Calculated properties

Task: estimate the rev-vdW-DF2 result for the band of the antisymmetric C-H stretch of CH3 bonded to N (the higher in wavenumber of 2 such; one mode per cell) at the reacting site after the step SiMe3(NMe2) → SiMe3* + NMe2* on siloxane-terminated α-quartz SiO2(0001) (1.4 nm² cell) (remark: the product may have lower forms).
Answer: average length of the stretching bonds 1.097 Å

Task: estimate the RPBE on rescaled r²SCAN geometries result for cleavage along a (100) plane doped with Ga at Mo sites in molybdenum (Mo) (space group Im-3m, No. 229) (2.52 Ga per nm² or 1 per 4 primitive cells of the plane, neutral cell, cut between atomic planes 1.58 Å apart) (remark: not checked against measurements; may be of another magnetic state).
Answer: change in rigid work of separation per Ga atom relative to the pure crystal -1.95 eV, σ_max of the rigid traction–separation curve (estimated at the r²SCAN peak position) 34.2 GPa and relative change in cohesive strength vs. the pure crystal (estimated at the r2SCAN peak-stress separation) -7.9 %